DFT results

1. MoSn15Ge32Si16 (P-4): r2SCAN bulk modulus K 69 GPa